Computed values

1. Cs2KYH6 (Fm-3m), gap: HSE06, wavelength: 589, thickness: 500: r2SCAN with independent particles and HSE06's gap, where absorption reaches 1 per μm optical absorption edge taken at α = 1 μm⁻¹ 3.90 eV
2. Ca2CuAlO3S (P4/nmm), gap: HSE06, wavelength: 589, thickness: 500: r2SCAN with independent particles and HSE06's gap, where absorption reaches 1 per μm optical absorption edge taken at α = 1 μm⁻¹ 3.27 eV
3. Bi12In19IrO48 (R-3), gap: own, wavelength: 589, thickness: 500: r2SCAN with independent particles and r2SCANh's gap, where absorption reaches 1 per μm optical absorption edge taken at α = 1 μm⁻¹ 2.50 eV
4. Al2Ge5O13 (C2/c), gap: G0W0, wavelength: 589, thickness: 500: r2SCAN+rVV10 with independent particles and G0W0's gap, where absorption reaches 1 per μm optical absorption edge taken at α = 1 μm⁻¹ 5.82 eV
5. SnO(SO4) (Pnma), gap: HSE06, wavelength: 589, thickness: 500: r2SCAN with independent particles and HSE06's gap, where absorption reaches 1 per μm (remark: 0.52 eV above the gap) optical absorption edge taken at α = 1 μm⁻¹ 4.95 eV
6. takedaite (tricalcium diborate), gap: HSE06, wavelength: 589, thickness: 500: r2SCAN with independent particles and HSE06's gap, where absorption reaches 1 per μm (remark: 0.77 eV above the gap) optical absorption edge taken at α = 1 μm⁻¹ 7.52 eV
7. zinc-blende GaAs (F-43m), gap: G0W0, wavelength: 589, thickness: 500: r2SCAN with independent particles and G0W0's gap, where absorption reaches 1 per μm optical absorption edge taken at α = 1 μm⁻¹ 1.52 eV
8. MgZnO2 (I4_1/amd), gap: G0W0, wavelength: 589, thickness: 500: r2SCAN with independent particles and G0W0's gap, where absorption reaches 1 per μm (remark: by direct transitions alone, 1.18 eV above the indirect gap) optical absorption edge taken at α = 1 μm⁻¹ 5.63 eV
9. LiBaAl3N4 (P4_2/m), gap: HSE06, wavelength: 589, thickness: 500: r2SCAN with independent particles and HSE06's gap, where absorption reaches 1 per μm (remark: by direct transitions alone, 0.25 eV above the indirect gap) optical absorption edge taken at α = 1 μm⁻¹ 3.72 eV
10. Cs8Mg32Sb3As21 (P4/mmm), gap: HSE06, wavelength: 589, thickness: 500: r2SCAN with independent particles and HSE06's gap, where absorption reaches 1 per μm (remark: by direct transitions alone, 0.44 eV above the indirect gap) optical absorption edge taken at α = 1 μm⁻¹ 2.00 eV
11. Li3Ca2PN4 (P2_1), gap: HSE06, wavelength: 589, thickness: 500: r2SCAN with independent particles and HSE06's gap, where absorption reaches 1 per μm (remark: by direct transitions alone, 0.07 eV above the indirect gap) optical absorption edge taken at α = 1 μm⁻¹ 3.83 eV
12. Cs6InGaNb8W8O48 (P1), gap: HSE06, wavelength: 589, thickness: 500: r2SCAN+U with independent particles and HSE06's gap, where absorption reaches 1 per μm (remark: by direct transitions alone, 0.07 eV above the indirect gap) optical absorption edge taken at α = 1 μm⁻¹ 3.47 eV
13. Mg11As4Se5 (I-4m2), gap: HSE06, wavelength: 589, thickness: 500: r2SCAN with independent particles and HSE06's gap, where absorption reaches 1 per μm optical absorption edge taken at α = 1 μm⁻¹ 2.46 eV
14. Ca8PtGe15O40 (Cm), gap: own, wavelength: 589, thickness: 500: r2SCAN with independent particles and r2SCANh's gap, where absorption reaches 1 per μm (remark: 0.46 eV above the gap) optical absorption edge taken at α = 1 μm⁻¹ 3.15 eV
15. silicon carbide (Pnma), gap: HSE06, wavelength: 589, thickness: 500: r2SCAN with independent particles and HSE06's gap, where absorption reaches 1 per μm (remark: 1.49 eV above the gap) optical absorption edge taken at α = 1 μm⁻¹ 4.83 eV
16. modified spinel magnesium orthosilicate, gap: HSE06, wavelength: 589, thickness: 500: r2SCAN with independent particles and HSE06's gap, where absorption reaches 1 per μm optical absorption edge taken at α = 1 μm⁻¹ 6.82 eV